Simulation summary

## ScZrCu2As3 (P21/m), (102) surface
DFT (r2SCAN) results
WF: 4.5 eV

## Ru-Ir-Zn compound RuIr2Zn9 (P63/mmc, #194), (0001) facet
DFT (r2SCAN) results
WF: 4.7 eV

## Ti6O (P-31c), (2-1-12) surface
DFT (r2SCAN) results
WF: 4.0 eV

## sodium titanium oxide (NaTi5O3) (P-3m1, #164), (0001) facet
DFT (r2SCAN) results
WF: 3.9 eV

## lanthanum silicide (La4Si3) (I-43d, #220), (100) facet
r2SCAN+rVV10 results
WF: 2.1 eV

## Ru-Bi compound RuBi2 (Pnnm, #58), (101) facet
r2SCAN+rVV10 results
WF: 4.5 eV

## terbium yttrium boride (TbYB4) (P6/mmm, #191), (20-21) facet
r2SCAN+rVV10 results
WF: 2.7 eV

## rock-salt scandium(II) oxide(100) slab
DFT (r2SCAN) results
WF: 2.2 eV

## TmRu (Pm-3m), (211) surface
DFT (r2SCAN) results
WF: 3.5 eV

## Mn-Fe compound Mn3Fe (Pmmm, #47), (013) facet
DFT (r2SCAN) results
WF: 4.1 eV

## calcium scandium hafnium nitride (Ca3Sc2Hf5N10) (C2/m, #12), (100) facet
DFT (r2SCAN) results
WF: 1.5 eV

## Sc2SiAs (I41/amd), (001) surface
DFT (r2SCAN) results
WF: 4.3 eV

## caesium graphite(0001) slab (P6/mmm, #191)
DFT (r2SCAN) results
WF: 2.0 eV

## lutetium tantalum boride (LuTa2B6) (R-3m, #166), (10-11) facet
DFT (r2SCAN) results
WF: 3.2 eV

## strontium yttrium oxide (SrY4O6) (Cmcm, #63), (130) facet
DFT (r2SCAN) results
WF: 3.0 eV

## Mg-Mn-Ga compound MgMnGa2 (P4/mmm, #123), (111) facet
DFT (r2SCAN) results
WF: 3.9 eV